Calculated properties

HMnO2 [Cmcm] was studied in revTPSS, where its near-Fermi-level density of states (DOS, window half-width ≈ 0.2 eV) equals 0.329 states/eV per atom, its spin polarisation near the Fermi level equals 100 % and its highest spin moment of any atom equals 3.789 μ_B. Within DFT-PBEsol, the zirconium silicide ZrSi [F-43m] (at 12 GPa) (remark: doubtful: the average over energy may be far from the value at the Fermi level itself, and can even change the other way) is found to have a near-Fermi-level density of states (DOS, window half-width ≈ 0.2 eV) of 0.661 states/eV per atom. Ag was studied in DFT-PBEsol, where its near-Fermi-level density of states (DOS, window half-width ≈ 0.2 eV) equals 0.273 states/eV per atom and its average v_F equals 14.01 10⁵ m/s. Within DFT-PBE, the Co-Pt-Cu compound CoPtCu [P3m1] (-0.8% biaxial strain in the (0001) plane) is found to have a near-Fermi-level density of states (DOS, window half-width ≈ 0.2 eV) of 0.907 states/eV per atom, an average v_F of 3.767 10⁵ m/s, a spin polarisation near the Fermi level of -63.10 % and a highest spin moment of any atom of 1.729 μ_B.